Relaxed structures from a DFT study of P on N's site at the perfect basal screw dislocation in GaN (P63mc)

They can include metastable forms and reference structures, such as a clean host or a free molecule. Learned potentials proposed many of the starting structures, and made any amorphous part.

The defect in the dipole's cell (Ga288N287P), relaxed in r2SCAN:
576
Lattice="16.6421 -15.5336 1.5917 16.5744 15.5336 -1.592 0 0 12.7345" pbc="T T T"
N 23.268 7.445 -0.689
Ga 10.369 8.072 -0.629
N 12.21 7.445 -0.473
Ga 21.431 8.095 -0.519
N 21.436 10.047 -0.496
Ga 12.215 10.668 -0.484
N 21.417 4.899 -0.414
Ga 12.221 5.496 -0.417
N 17.738 7.461 -0.409
Ga 15.897 8.092 -0.398
N 15.901 10.041 -0.398
Ga 17.739 10.682 -0.395
Ga 21.371 2.961 -0.27
N 15.903 4.865 -0.316
Ga 17.738 5.511 -0.327
N 17.738 12.632 -0.319
Ga 15.9 13.267 -0.292
N 12.203 2.261 -0.185
N 17.723 2.276 -0.142
Ga 15.89 2.916 -0.149
Ga 23.112 0.443 -0.012
N 15.922 -0.317 0.133
N 21.369 -0.324 0.131
Ga 17.75 0.328 0.106
Ga 12.238 0.316 0.179
N 3.863 2.273 0.21
Ga 29.753 2.92 0.198
N 17.766 -2.902 0.319
Ga 15.927 -2.267 0.295
N 12.244 -2.917 0.387
Ga 21.453 -2.28 0.395
N 10.428 -0.325 0.377
N 26.002 2.261 0.353
Ga 10.412 -2.269 0.531
Ga 23.289 -4.901 0.626
N 23.266 -2.966 0.583
Ga 7.61 2.9 0.561
N 7.613 4.85 0.611
Ga 26.046 5.495 0.625
N 10.404 -5.496 0.652
N 27.02 -5.513 0.935
Ga 6.7 -4.846 0.937
Ga 24.201 8.089 0.881
N 6.691 -2.892 0.964
Ga 24.203 2.885 1.028
N 24.217 4.846 0.976
Ga 9.444 5.485 0.965
N 9.433 7.438 0.953
Ga 27.032 -2.255 1.092
N 20.499 7.472 1.089
Ga 13.135 8.084 1.127
N 13.139 10.032 1.115
Ga 20.505 10.68 1.113
N 28.865 -2.921 1.213
Ga 4.855 -2.271 1.176
N 9.392 2.246 1.243
N 13.147 4.857 1.198
Ga 20.495 5.527 1.185
N 14.976 7.453 1.193
Ga 18.659 8.1 1.176
N 18.664 10.049 1.188
Ga 14.977 10.675 1.195
N 27.141 -0.313 1.252
Ga 6.646 0.349 1.318
N 18.662 4.874 1.27
Ga 14.981 5.503 1.263
N 14.981 12.625 1.285
Ga 18.661 13.267 1.281
N 4.84 -0.32 1.393
Ga 28.922 0.326 1.419
N 20.479 2.283 1.375
Ga 13.134 2.91 1.396
Ga 18.647 2.922 1.427
N 32.548 -0.317 1.465
Ga 1.158 0.328 1.486
N 14.967 2.27 1.457
N 15.011 -13.26 1.729
N 18.687 -0.311 1.722
Ga 14.995 0.322 1.707
Ga 20.52 0.343 1.729
Ga 18.683 -12.614 1.754
N 13.172 -0.323 1.785
P 24.339 -0.272 1.841
N 28.831 2.275 1.786
Ga 4.796 2.923 1.841
N 18.697 -10.664 1.912
Ga 15.019 -10.027 1.921
N 15.006 -2.908 1.903
Ga 18.693 -2.262 1.9
Ga 27.003 2.934 1.935
N 13.184 -10.667 1.987
Ga 20.534 -10.029 1.999
N 15.01 -8.078 1.992
Ga 18.694 -7.439 2.007
N 18.696 -5.488 1.995
Ga 15.008 -4.857 1.991
N 20.532 -2.899 2.001
Ga 13.169 -2.272 1.952
Ga 9.445 0.318 1.96
N 6.591 2.24 2.025
N 20.53 -8.083 2.094
Ga 13.17 -7.444 2.059
N 13.171 -5.496 2.073
Ga 20.537 -4.857 2.065
N 9.463 -8.086 2.232
N 9.462 -2.905 2.164
Ga 24.249 -2.482 2.229
N 27.002 4.87 2.174
Ga 6.663 5.484 2.193
Ga 24.236 -7.46 2.299
N 24.242 -5.501 2.265
Ga 9.471 -4.855 2.257
N 7.634 -5.49 2.507
Ga 26.106 -4.905 2.529
Ga 7.64 -2.256 2.546
N 23.269 7.447 2.494
N 26.11 -2.969 2.633
N 10.389 4.848 2.598
Ga 23.274 5.491 2.58
Ga 10.37 8.067 2.566
N 12.211 7.443 2.712
Ga 21.433 8.095 2.667
N 21.436 10.047 2.689
Ga 12.215 10.664 2.704
N 3.923 -2.901 2.767
Ga 29.786 -2.271 2.834
N 7.688 -0.313 2.759
N 23.195 2.294 2.787
Ga 10.377 2.905 2.832
N 21.424 4.894 2.773
Ga 12.221 5.495 2.767
N 17.737 7.46 2.775
Ga 15.897 8.092 2.786
N 15.901 10.041 2.786
Ga 17.739 10.682 2.789
Ga 26.244 0.412 2.931
Ga 21.396 2.946 2.937
N 15.903 4.866 2.868
Ga 17.738 5.511 2.856
N 17.738 12.632 2.865
Ga 15.9 13.266 2.894
N 29.811 -0.32 3.018
Ga 3.906 0.338 3.034
N 12.203 2.261 2.998
N 17.722 2.277 3.04
Ga 15.89 2.916 3.033
N 2.083 -0.316 3.053
Ga 31.631 0.325 3.08
N 17.763 -13.259 3.325
Ga 15.933 -12.616 3.336
N 15.924 -0.317 3.314
Ga 17.752 0.33 3.286
N 21.411 -0.313 3.405
Ga 12.238 0.316 3.362
N 3.863 2.273 3.393
Ga 29.756 2.92 3.388
N 15.94 -10.666 3.5
Ga 17.776 -10.025 3.51
N 17.767 -2.902 3.499
Ga 15.928 -2.267 3.477
N 21.464 -10.661 3.592
Ga 12.26 -10.025 3.603
N 17.771 -8.075 3.592
Ga 15.932 -7.44 3.583
N 15.933 -5.491 3.584
Ga 17.771 -4.853 3.577
N 12.244 -2.917 3.57
Ga 21.464 -2.269 3.596
N 10.428 -0.324 3.56
Ga 23.196 0.401 3.609
N 26.061 2.307 3.567
N 12.243 -8.076 3.659
Ga 21.459 -7.455 3.699
N 21.458 -5.505 3.675
Ga 12.244 -4.863 3.67
Ga 10.412 -2.268 3.715
Ga 7.61 2.9 3.744
Ga 10.4 -7.447 3.809
N 10.404 -5.496 3.835
N 23.285 -2.947 3.834
N 7.613 4.849 3.795
Ga 26.065 5.502 3.815
N 23.301 -8.096 3.872
Ga 23.299 -4.894 3.853
N 27.022 -5.521 4.142
Ga 6.701 -4.846 4.121
N 6.691 -2.892 4.148
N 9.432 7.432 4.142
Ga 24.204 8.088 4.064
Ga 24.248 2.935 4.217
N 24.234 4.878 4.167
Ga 9.444 5.482 4.151
Ga 27.028 -2.28 4.265
N 20.499 7.468 4.274
Ga 13.135 8.085 4.312
N 13.14 10.033 4.302
Ga 20.505 10.681 4.297
N 28.862 -2.921 4.4
Ga 4.855 -2.271 4.36
N 9.392 2.247 4.426
N 13.146 4.858 4.383
Ga 14.98 5.503 4.447
Ga 20.498 5.521 4.368
N 14.975 7.453 4.378
Ga 18.66 8.098 4.36
N 18.664 10.048 4.372
Ga 14.977 10.675 4.38
N 27.089 -0.33 4.485
Ga 6.646 0.349 4.502
N 18.661 4.877 4.455
N 14.979 12.624 4.47
Ga 18.66 13.268 4.465
N 4.84 -0.32 4.577
Ga 28.895 0.322 4.638
N 14.965 2.271 4.64
N 20.458 2.28 4.565
Ga 13.133 2.911 4.58
Ga 18.637 2.927 4.612
N 32.549 -0.318 4.655
Ga 1.158 0.328 4.672
N 15.014 -13.26 4.915
Ga 18.683 -12.613 4.938
N 18.659 -0.317 4.912
Ga 14.994 0.322 4.888
Ga 20.472 0.344 4.935
N 13.171 -0.323 4.968
N 28.839 2.268 4.978
Ga 4.796 2.923 5.025
N 18.698 -10.663 5.096
Ga 15.02 -10.027 5.106
N 15.006 -2.908 5.084
Ga 13.168 -2.272 5.135
Ga 18.686 -2.268 5.085
Ga 9.444 0.318 5.143
N 13.184 -10.667 5.173
Ga 20.535 -10.026 5.183
N 15.01 -8.078 5.175
Ga 13.17 -7.442 5.244
Ga 18.694 -7.44 5.19
N 18.694 -5.49 5.179
Ga 15.008 -4.857 5.174
Ga 20.534 -4.857 5.25
N 20.524 -2.904 5.184
N 24.294 -0.318 5.237
N 6.591 2.24 5.209
Ga 27.019 2.931 5.156
N 20.532 -8.078 5.278
N 13.171 -5.495 5.257
N 9.463 -2.905 5.347
N 9.469 -8.081 5.417
Ga 9.472 -4.855 5.44
Ga 24.248 -2.266 5.416
N 27.008 4.87 5.373
Ga 6.663 5.484 5.377
Ga 24.238 -7.463 5.489
N 24.247 -5.511 5.46
N 7.635 -5.49 5.69
Ga 26.082 -4.865 5.711
Ga 7.641 -2.256 5.729
N 23.268 7.453 5.679
Ga 10.365 8.081 5.746
N 26.071 -2.911 5.81
N 10.388 4.847 5.782
Ga 23.272 5.501 5.764
Ga 21.431 8.098 5.85
N 7.688 -0.313 5.942
N 23.198 2.236 5.92
N 12.206 7.449 5.896
N 21.436 10.049 5.872
Ga 12.21 10.668 5.887
N 3.923 -2.901 5.951
Ga 29.784 -2.274 6.021
Ga 10.377 2.905 6.016
N 21.431 4.881 5.955
Ga 12.219 5.499 5.95
Ga 17.736 5.512 6.04
N 17.736 7.461 5.959
Ga 15.896 8.093 5.97
N 15.901 10.042 5.97
Ga 17.739 10.681 5.973
N 17.737 12.631 6.049
Ga 26.054 0.324 6.056
Ga 21.402 2.929 6.109
N 15.901 4.867 6.052
Ga 15.898 13.266 6.078
N 2.083 -0.316 6.238
N 29.806 -0.327 6.209
Ga 3.906 0.338 6.218
N 12.202 2.261 6.181
N 17.714 2.277 6.224
Ga 15.884 2.918 6.218
Ga 31.625 0.323 6.267
N 17.764 -13.259 6.509
Ga 15.934 -12.616 6.522
N 15.912 -0.318 6.5
Ga 12.236 0.316 6.544
Ga 17.735 0.33 6.474
N 21.434 -0.321 6.559
N 3.863 2.273 6.577
Ga 29.76 2.916 6.578
N 15.941 -10.667 6.685
Ga 17.776 -10.025 6.694
N 17.761 -2.905 6.683
Ga 15.923 -2.268 6.661
N 10.427 -0.325 6.743
Ga 23.246 0.343 6.666
N 26.008 2.256 6.723
N 21.463 -10.661 6.776
Ga 12.264 -10.024 6.792
N 12.244 -8.076 6.844
N 17.771 -8.076 6.775
Ga 15.932 -7.441 6.767
N 15.931 -5.492 6.768
Ga 17.769 -4.855 6.761
N 12.244 -2.917 6.753
Ga 21.455 -2.275 6.776
Ga 21.464 -7.447 6.883
N 21.467 -5.495 6.858
Ga 12.244 -4.863 6.854
Ga 10.412 -2.268 6.898
Ga 7.611 2.9 6.928
Ga 10.402 -7.445 6.996
N 10.404 -5.495 7.02
Ga 23.306 -4.856 7.021
N 23.291 -2.902 6.991
N 7.614 4.848 6.978
Ga 26.054 5.499 6.999
N 23.3 -8.097 7.057
Ga 24.202 8.093 7.249
N 27.013 -5.501 7.317
Ga 6.701 -4.846 7.304
N 6.692 -2.892 7.331
N 24.222 4.858 7.342
Ga 9.444 5.488 7.333
N 9.431 7.441 7.323
Ga 27.021 -2.267 7.448
Ga 24.217 2.909 7.382
Ga 4.856 -2.271 7.543
Ga 20.498 5.516 7.547
N 20.499 7.464 7.455
Ga 13.133 8.087 7.495
Ga 18.66 8.098 7.543
N 13.137 10.036 7.484
Ga 20.505 10.682 7.48
N 28.854 -2.919 7.583
N 27.042 -0.323 7.629
N 9.393 2.245 7.61
N 13.144 4.86 7.566
N 18.661 4.876 7.636
Ga 14.978 5.505 7.63
N 14.973 7.455 7.561
N 18.665 10.047 7.555
Ga 14.975 10.676 7.564
Ga 18.662 13.268 7.648
Ga 6.647 0.349 7.685
N 20.459 2.277 7.738
N 14.974 12.625 7.653
N 4.842 -0.32 7.76
N 32.546 -0.319 7.839
Ga 28.854 0.319 7.805
N 14.961 2.271 7.824
Ga 13.13 2.913 7.764
Ga 18.637 2.925 7.791
Ga 1.156 0.328 7.856
N 15.015 -13.262 8.102
Ga 18.683 -12.613 8.123
N 18.666 -0.317 8.085
Ga 14.985 0.323 8.072
Ga 20.487 0.339 8.092
N 13.165 -0.324 8.152
N 28.817 2.266 8.154
Ga 4.797 2.923 8.207
N 18.699 -10.663 8.28
Ga 15.021 -10.028 8.292
N 15.002 -2.91 8.268
Ga 13.166 -2.272 8.319
Ga 18.683 -2.268 8.266
N 24.298 -0.319 8.341
Ga 9.445 0.317 8.327
Ga 26.988 2.908 8.321
N 13.187 -10.67 8.36
Ga 20.535 -10.024 8.365
N 15.01 -8.079 8.36
Ga 13.17 -7.444 8.43
Ga 18.694 -7.441 8.373
N 13.17 -5.497 8.441
N 18.694 -5.492 8.361
Ga 15.007 -4.858 8.358
Ga 20.534 -4.859 8.432
N 20.519 -2.907 8.365
N 6.592 2.24 8.393
N 20.532 -8.076 8.459
N 9.463 -2.904 8.532
N 26.997 4.854 8.549
N 9.465 -8.084 8.602
N 24.242 -5.498 8.633
Ga 9.473 -4.854 8.624
Ga 24.243 -2.262 8.591
Ga 6.663 5.483 8.558
Ga 24.235 -7.453 8.668
N 7.635 -5.488 8.874
Ga 26.078 -4.856 8.894
Ga 7.641 -2.256 8.913
Ga 23.269 5.498 8.942
N 23.267 7.45 8.86
Ga 10.365 8.085 8.928
N 26.066 -2.904 8.995
N 10.389 4.847 8.964
Ga 21.43 8.097 9.031
N 3.924 -2.9 9.134
N 7.688 -0.313 9.126
N 23.193 2.247 9.086
N 21.427 4.881 9.137
Ga 12.218 5.5 9.134
N 12.205 7.45 9.079
N 17.736 7.461 9.141
N 21.436 10.048 9.055
Ga 12.209 10.67 9.071
Ga 29.778 -2.271 9.203
Ga 26.043 0.315 9.231
Ga 10.377 2.905 9.2
N 15.901 4.867 9.234
Ga 17.735 5.512 9.221
Ga 15.897 8.093 9.152
N 15.901 10.042 9.152
Ga 17.74 10.681 9.155
N 17.738 12.631 9.231
Ga 21.395 2.931 9.286
Ga 15.9 13.266 9.258
N 2.087 -0.317 9.418
N 29.787 -0.322 9.378
Ga 3.908 0.338 9.4
Ga 31.612 0.322 9.445
N 12.203 2.261 9.366
N 17.713 2.276 9.403
Ga 15.883 2.918 9.399
Ga 17.729 0.329 9.645
N 17.764 -13.26 9.694
Ga 15.933 -12.618 9.707
N 15.908 -0.319 9.678
N 21.422 -0.32 9.721
Ga 12.237 0.317 9.73
Ga 15.921 -2.269 9.844
Ga 23.234 0.345 9.75
N 3.864 2.273 9.761
Ga 29.746 2.913 9.756
N 15.941 -10.668 9.87
Ga 17.776 -10.026 9.878
Ga 17.767 -4.856 9.943
N 12.244 -2.917 9.938
N 17.758 -2.907 9.864
N 10.428 -0.325 9.928
N 25.998 2.251 9.903
N 21.463 -10.662 9.957
Ga 12.255 -10.032 9.973
N 12.24 -8.082 10.027
N 17.77 -8.077 9.958
Ga 15.931 -7.442 9.951
N 15.93 -5.493 9.951
N 21.465 -5.497 10.04
Ga 12.243 -4.863 10.039
Ga 21.451 -2.275 9.954
Ga 21.464 -7.449 10.065
Ga 10.412 -2.268 10.083
Ga 7.61 2.9 10.111
N 23.3 -8.099 10.235
Ga 10.4 -7.446 10.179
N 10.404 -5.495 10.203
Ga 23.304 -4.854 10.199
N 23.285 -2.902 10.164
N 7.613 4.849 10.161
Ga 26.053 5.497 10.178
Ga 24.201 8.088 10.433
N 27.011 -5.496 10.499
Ga 6.701 -4.846 10.488
N 6.691 -2.892 10.516
Ga 24.213 2.922 10.545
N 24.22 4.866 10.519
Ga 9.444 5.483 10.515
N 9.432 7.433 10.502
Ga 27.017 -2.264 10.636
N 20.498 7.469 10.636
Ga 4.856 -2.271 10.727
N 13.146 4.858 10.748
Ga 20.494 5.523 10.726
N 14.975 7.454 10.744
Ga 13.135 8.087 10.677
Ga 18.659 8.099 10.727
N 13.141 10.034 10.664
N 18.664 10.048 10.738
Ga 14.978 10.676 10.746
Ga 20.505 10.681 10.664
N 28.851 -2.916 10.767
N 27.035 -0.32 10.814
N 9.392 2.246 10.794
N 18.658 4.877 10.818
Ga 14.98 5.504 10.814
N 14.982 12.624 10.834
Ga 18.661 13.268 10.831
N 4.841 -0.32 10.944
Ga 6.647 0.349 10.869
N 20.452 2.28 10.916
Ga 13.133 2.912 10.948
N 32.553 -0.318 11.01
Ga 1.16 0.328 11.034
Ga 28.851 0.318 10.988
N 14.966 2.271 11.009
Ga 18.631 2.928 10.971
Ga 20.449 0.339 11.244
N 15.006 -13.262 11.282
Ga 18.684 -12.613 11.306
N 13.171 -0.323 11.337
N 18.643 -0.321 11.257
Ga 14.994 0.322 11.258
N 28.813 2.266 11.338
Ga 18.679 -2.271 11.447
N 24.271 -0.302 11.423
Ga 4.797 2.923 11.392
N 13.182 -10.672 11.541
N 18.698 -10.664 11.463
Ga 15.016 -10.029 11.474
Ga 20.535 -10.027 11.547
N 15.008 -8.079 11.543
N 18.69 -5.492 11.544
Ga 15.008 -4.858 11.542
N 15.005 -2.909 11.454
N 20.514 -2.911 11.543
Ga 13.168 -2.272 11.504
Ga 9.445 0.318 11.511
Ga 26.983 2.91 11.497
N 20.53 -8.081 11.64
Ga 13.168 -7.445 11.612
Ga 18.692 -7.442 11.557
N 13.17 -5.497 11.625
Ga 20.53 -4.862 11.612
N 6.592 2.24 11.577
N 9.463 -2.905 11.716
N 26.995 4.855 11.729
Ga 6.663 5.484 11.742
N 9.465 -8.085 11.783
Ga 24.238 -7.464 11.845
N 24.247 -5.515 11.804
Ga 9.472 -4.855 11.808
Ga 24.229 -2.248 11.767
N 7.634 -5.491 12.058
Ga 26.075 -4.851 12.078
Ga 7.641 -2.256 12.097
N 10.389 4.847 12.148
Ga 23.27 5.49 12.13
N 26.058 -2.894 12.185
N 23.18 2.321 12.24
N 3.924 -2.901 12.318
N 7.688 -0.313 12.31
Ga 29.787 -2.271 12.383
Ga 26.047 0.323 12.429
Ga 10.377 2.905 12.383
N 29.823 -0.322 12.54
N 2.083 -0.316 12.602
Ga 3.906 0.338 12.584
Ga 31.635 0.326 12.618
N 17.763 -13.259 12.875
Ga 15.932 -12.616 12.886
N 15.941 -10.667 13.051
N 21.463 -10.661 13.142
Ga 17.776 -10.025 13.061
N 17.771 -8.076 13.143
Ga 15.932 -7.441 13.134
N 15.932 -5.492 13.135
Ga 17.771 -4.853 13.129
Ga 12.252 -10.03 13.155
N 12.24 -8.08 13.211
Ga 21.456 -7.46 13.248
N 21.449 -5.514 13.223
Ga 12.243 -4.864 13.222
N 23.3 -8.096 13.419
Ga 10.399 -7.447 13.362
